Calculated properties

LAK + Boltzmann transport with a constant mean free path predicts that Ba₅Pb₃ (space group I4/mcm) (r2SCAN structure) (remark: the same calculation in r2SCAN missed its lab check; the structure isn't fully relaxed; so anisotropic that a polycrystal's value can lie far from the mean) has an apparent Hall density at T = 295 K based on the magnitude of the average RH of 0.242 ×10²² cm⁻³ and a carrier Hall mobility normalised to a mean free path of 1 nm at 295 K of 2.21 cm2/V·s.
r2SCAN+rVV10 predicts that the reaction Mo(PhEt)2 → Mo(PhEt)* + PhEt* (Mo(PhEt)2 = bis(ethylbenzene)molybdenum) at a full inhibitor layer of acetylacetone (enol) (bound by Hacac → C5H7O2* + ½ H2; 3.3 per nm²), less one molecule per cell, on clean Mo(110) surface (1.54 nm² cell) (remark: not checked against measurements; a spectator ligand has slipped on or left its metal; other bonds change too) has a ΔEr for forming the adsorbed products from the non-interacting reactants of -0.47 eV.
DLPNO-CCSD(T)/CBS//B3LYP-D4 plus ωB97M-V/SMD solvation predicts that SiH(SiH₃)₂-Cl + OH⁻ (Si-Cl cleavage in water, cluster model of halogen-etched Si) (3 further explicit waters, etchant at 1 mol/L, direct path with no adduct) (remark: this method missed its lab check) has a Gibbs free energy of the reactant complex relative to the separated reactants at 25 °C of 43.8 kJ mol⁻¹ and a ΔGPC relative to isolated reactants (T = 25 °C) of -79.6 kJ mol⁻¹.
LC-ωPBE-D3(BJ)/SMD//B3LYP-D4 predicts that AlF₂(H₂O)–OAl(OH)₂(H₂O) + H₃O⁺(aq) (Al–O acid hydrolysis, Al₂O₃ cluster model) (3 further explicit waters, etchant at 1 mol/L, hydrolysis) (remark: this method missed its lab check; the change with temperature is unreliable; the metal has fewer neighbors than in many solids, so may react far more easily than its film; the metal may hold too few waters; ωB97M-V's barriers on metals are below measured ones; forms with a further bridge, which can be much lower, were left out) has a base-10 logarithm of the per-bond Eyring rate in s⁻¹ at 80 °C and an etchant concentration of 1 mol L⁻¹ of 4.7 and a base-10 logarithm of the per-bond Eyring rate in s⁻¹ at 160 °C and an etchant concentration of 1 mol L⁻¹ of 6.0.
scalar-relativistic PBE0 gives an isolated neutral Ca–Lu atom pair (lowest electronic state found, head-on collision, by centre-of-mass energy) (remark: not checked against measurements) a closest-approach distance at 1000 eV of 0.601 Å and a closest-approach distance at 3000 eV of 0.4296 Å.
PBE0-D3(BJ) gives gaseous MoO2F2 a r(Mo-O) between the central atom and the ligand of 1.660 Å, a r(Mo-F) between the central atom and the ligand of 1.838 Å, an intrinsic atomic orbital (IAO) charge of the central Mo atom of 1.96 e and a Bader partial charge on the Mo centre of 2.80 e.
r2SCAN+rVV10 gives the reaction Cl* + H* → HCl(g) (recombinative desorption) at two neighbouring top atoms (Ge-Cl and Ge-H) on otherwise hydrogen-covered germanium (111) surface (1.25 nm² cell) a change in zero-point energy on reaction to the separated products of -0.06 eV.
PBEsol on r2SCAN+rVV10 geometries gives BaTiO₃ with the perovskite structure ((111) film at -2% biaxial strain, space group R3m, pseudocubic axes a ≤ b ≤ c) (remark: not checked against measurements) a mean Born effective charge Z*aa of Ba of 2.80 e, an average Born dynamical charge of Ba along b of 2.80 e, a site-averaged BEC of Ba along c of 2.80 e, a mean Born effective charge Z*aa of Ti of 6.53 e, an average Born dynamical charge of Ti along b of 6.53 e and a site-averaged BEC of Ti along c of 6.54 e.
r2SCAN+rVV10 gives the etch step (*N)3Si(NH2) + HF(g) → (*N)3SiF + NH3(g) (HF replacing NH2) on amorphous Si3N4 with 4.3 NH2 and 4.3 NH per nm² (at the Si that starts bonded to N at 1.72, N at 1.75, N at 1.77 and N at 1.77 Å, whose 1.72 Å bond breaks, 1.16 nm² cell) (remark: its edge-sharing tetrahedra may be unusually reactive; one patch of a glass that a learned potential made; one site of one small amorphous model; the surface is metastable, as it has a lower form) a length of the new silicon–fluorine bond in the reaction product of 1.61 Å.
CCSD(T)//ωB97X-D3(BJ) predicts that OH⁻ formation from PdO(OH) by gas-phase DEA with loss of neutral PdO (remark: not checked against measurements) has a thermochemical threshold Eth(0 K) of 1.08 eV.
r2SCAN-D4//PBE0-D3(BJ) gives the gas-phase reaction TaCp(CO)4 → TaCp(CO)3 + CO (remark: not checked against measurements; a ground state's spin is unsure) a ΔH_rxn at 298 K of 230.8 kJ mol⁻¹.
ωB97M-V//ωB97X-D3(BJ) gives the gas-phase dissociation Ti(OH)4⁻ → Ti(OH)3 + OH⁻ (remark: not checked against measurements) a dissociation energy at 0 K of 3.15 eV.
r2SCAN+rVV10 predicts that the band of the antisymmetric deformation of CH3 bonded to N (mixed with the antisymmetric deformation of CH3 bonded to C; 6 modes per cell) at the reacting site after the step Si-H* + Hf(NEtMe)4 → Si-Hf(NEtMe)3* + HNEtMe on 2×1-reconstructed (100) face of silicon with one hydrogen atom chemisorbed on every dimer atom (1.2 nm² cell) (remark: not checked against measurements; this method's intensities are noisy on Si and Ge, and weak ones by twofold or more; the product may have lower forms) has an infrared intensity per cell for polarization perpendicular to the surface of 17 km/mol.
HSE gives a W-for-Zr substitution in Pb₂ZrTiO₆ (lead zirconate titanate 50/50) (space group R3m) a distance between W and its nearest neighbor O in the +2 charge state of 1.81 Å, an off-centre displacement of the W atom at charge +2 of 0.09 Å, a distance between W and its nearest neighbor O in the +1 charge state of 1.78 Å, an off-centre displacement of the W atom at charge +1 of 0.11 Å, a distance between W and its nearest neighbor O in the 0 charge state of 1.92 Å and an off-centre displacement of the W atom at charge 0 of 0.11 Å.
rev-vdW-DF2//PBE0-D3(BJ) predicts that the gas-phase reaction IrF6 → IrF5 + F (remark: not checked against measurements) has a ΔH_rxn at 298 K of 380.0 kJ mol⁻¹.
r²SCAN predicts that Hf on Si's site at the antiphase boundary on (110) in SiC (space group F-43m) (after sliding sideways from the ideal structure, charge 0) has a shortest interatomic distance from Hf at the site adjacent to the fault plane (closest site) of 2.084 Å, a shortest interatomic distance to Hf at a site far from the fault of 2.087 Å and a relaxation volume far from the fault of 10.0 Å^3.
r2SCAN ΔSCF on HSE06 geometries predicts that an O atom (bonded to 1 Si at 1.65 Å and 2 Hf at 2.11 to 2.27 Å; 2.4 Å from the defect's centre; 0.1 Å into the amorphous SiO2 from the interface) at an O vacancy (charge 0; 0.5 Å into the monoclinic HfO2 from the interface) in a stack of monoclinic HfO₂(001)/amorphous SiO₂ stack (remark: atoms' shifts narrowly missed their lab check; one small model of the interface; includes this model's interface dipole) has an O 1s core-level shift relative to the mean binding energy inside the defect-free monoclinic HfO₂ of 0.93 eV.
scalar-relativistic r2SCAN predicts that an isolated neutral Co–Ir atom pair (lowest electronic state found, spin-unrestricted) has a number of excess majority-spin electrons at a distance of 1.5 Å of 4, a number of excess majority-spin electrons at a distance of 1.6 Å of 4, a number of excess majority-spin electrons at a distance of 1.8 Å of 4 and a number of excess majority-spin electrons at a distance of 2 Å of 6.
r²SCAN gives an O atom (bonded to 3 Ga; 3.57 Å from the defect) at interstitial H (charge -1; as a hydroxyl; nearest metals Ga at 2.5 Å, Ga at 2.5 Å, Ga at 2.7 Å, Ga at 3.0 Å and Ga at 3.1 Å) in amorphous In-Ga-O with In:Ga = 1:5 (remark: not checked against measurements; a learned potential made the glass; metals trap two of the electrons, and in HSE06 such forms are almost never as stable as charge +1; includes a lasting rearrangement of the glass; without the cell's charged background, about 0.2 eV higher per unit of positive charge; with the core hole its sign may differ) an initial-state O 1s core-level binding energy shift relative to the O average in the defect-free film of 0.59 eV and an O 1s binding energy shift in the initial-state approximation, relative to the same atom without the defect of 0.01 eV.
HSE predicts that Na-substituted wurtzite ZnO, 4.17% on cation sites, with 2.08% of O sites vacant to compensate (stress-free, one quasi-random Zn46Na2O47 cell, single domain) (remark: the same calculation in r2SCAN+rVV10 missed its lab check) has a piezoelectric charge coefficient (d33) of 11.2 pm/V, a piezoelectric charge coefficient (d31) of -5.3 pm/V, a piezoelectric charge coefficient (d15) of -10.5 pm/V and a piezoelectric strain coefficient d33,f of a laterally clamped film, along c of 5.95 pm/V.
harmonic transition-state theory on r2SCAN+rVV10//rev-vdW-DF2 gives the elementary step CH₂CH* + O* → CH₂C* + OH* on Ir(211) (remark: the same calculation in rev-vdW-DF2 missed its lab check on barriers) a log10 of the forward rate constant in s⁻¹ at 200 °C, per site at unit coverages of -4.4, a log10 of the forward rate constant in s⁻¹ at 300 °C, per site at unit coverages of -1.4, a log10 of the forward rate constant in s⁻¹ at 400 °C, per site at unit coverages of 0.7 and a log₁₀(k_−1/s⁻¹), reverse step, per site with θ = 1 for each reacting adsorbate, T = 300 °C of -0.9.
r²SCAN gives Si on Zr's site in HfZrO4 (space group Cmmm) a Bader charge on Si for defect charge state q = +2 of 3.31 e and a Bader charge on Si for defect charge state q = 0 of 3.26 e.
r2SCAN + harmonic transition-state theory gives regular Hf-O bonding site near the all-amorphous interface of HfO₂ on In₂O₃ (2.0 Å into the amorphous HfO2 from interface 1, total charge 0, reaction: Hf-O + H2 → Hf-H + H-O) (remark: one path at one site in one model; an end point may not be fully relaxed; the path dips below its end; the products have a lower arrangement; only H's modes are counted, with one too many at the saddle; no tunnelling; not checked against measurements) a ratio of reverse rate constants for H and D, kr(H)/kr(D), at 125 °C of 1.8 and a ratio of reverse rate constants for H and D, kr(H)/kr(D), at 400 °C of 1.3.
harmonic transition-state theory on RPBE//rev-vdW-DF2 gives the reaction SiH3OC(CH3)(CHC(CH3)(O))* → SiH2OC(CH3)(CHC(CH3)(O))* + H* on Rh(211) (remark: a lower, chelated state may have been missed; it probably has a faster way to split; the saddle is mainly another motion than the bond's breaking) a log10 kf(200 °C) in s⁻¹ of 11.2, a log10 kf(300 °C) in s⁻¹ of 11.5 and a log10 kf(400 °C) in s⁻¹ of 11.7.